Computed values

DFT-r2SCAN predicts that SnAu10Ba (space group Pmmm, no. 47) has a tin 5p occupation number per atom of 2.5 and an occupied Sn 5p band centre relative to EF of -3.03 eV.
DFT-r2SCAN gives RbPuO(PO4) (space group C2/c) a c-axis electron effective mass of 1.4 m_0.
DFT-r2SCAN predicts that RhCaIO6 (space group P-31c, no. 163) has an ab-plane hole mass of 5.3 m_0 and a mh* (∥ c) of 19 m_0.
DFT-r2SCAN gives ordered LaCu2Ge1.5Si0.5 (space group P-4m2, no. 115) an average interband contribution to Im(ε) in the 800–2500 nm range of 29.
DFT-r2SCAN predicts that SnTaRu2 (space group I4/mmm, no. 139) has a D(EF) of 0.37 per eV per atom.
DFT-r2SCAN gives ZnPt2Ca (space group R-3m, no. 166) a mean atomic volume of 17.9 A^3/atom.
DFT-r2SCAN gives Ni9Mg2Ca (space group R-3m, no. 166) a resistivity–mean free path product along the worst axis of 15.1 ×10⁻¹⁶ Ω m² and a spin polarization P of the electric current of 29 %.
DFT-r2SCAN predicts that Rh3Mn3Se8 (space group R-3m, no. 166) has a resistivity–mean free path product along the worst axis of 87.2 ×10⁻¹⁶ Ω m² and a spin polarization P of the electric current of 100 %.
r²SCAN+rVV10 predicts that hexagonal ZrBaSe3 (space group P6_3/mmc, no. 194) has a N_5d(EF) of Ba in states/(eV·Ba atom) of 0.003, a N_4d(EF) of Zr in states/(eV·Zr atom) of 0.030 and a N_4p(EF) of Se in states/(eV·Se atom) of 0.057.
DFT-r2SCAN predicts that NiCo2Ti5Zr2 (space group P4/mbm, no. 127) has a N_4d(EF) of Zr in states/(eV·Zr atom) of 1.00, a N_3d(EF) of Ti in states/(eV·Ti atom) of 0.91, a N_3d(EF) of Co in states/(eV·Co atom) of 0.34 and a N_3d(EF) of Ni in states/(eV·Ni atom) of 0.57.
DFT-r2SCAN predicts that Rh2TaTi3 (space group P4/mmm, no. 123) has an imaginary part of the dielectric constant due to interband transitions at 0.5 eV of 75, an imaginary part of the dielectric constant due to interband transitions at 0.75 eV of 59, an imaginary part of the dielectric constant due to interband transitions at 1 eV of 53, an imaginary part of the dielectric constant due to interband transitions at 1.25 eV of 39, an imaginary part of the dielectric constant due to interband transitions at 1.5 eV of 30 and an imaginary part of the dielectric constant due to interband transitions at 2 eV of 18.
DFT-r2SCAN gives SnCuPtNi (space group Pmmm, no. 47) a color coordinate L* of 80, an a* (CIELAB colour) of -1, a color parameter b* of 4 and a C* of 4.
DFT-r2SCAN predicts that Ru-99 Moessbauer spectrometry of RuVNb2 (space group P4/mmm, no. 123) has a Ru IS vs. Ru metal of 0.16 mm/s, a signed quadrupole coupling constant (QCC) of Ru of 0.52 mm/s, a main component Vzz of the EFG tensor at Ru of 6.65 ×10²¹ V/m² and a ηQ(Ru) of 0.00.
DFT-r2SCAN gives Cr5Sb4 (space group I4/m) a mean atomic volume of 20.8 A^3/atom.
DFT-r2SCAN gives Ag6F5 (space group C2/m, no. 12) an imaginary part of the dielectric constant due to interband transitions at 3 eV of 1.6 and an imaginary part of the dielectric constant due to interband transitions at 5 eV of 2.3.
DFT-r2SCAN gives BiSnNb (space group Fddd, no. 70) a formation energy from the elements of -0.06 eV atom⁻¹.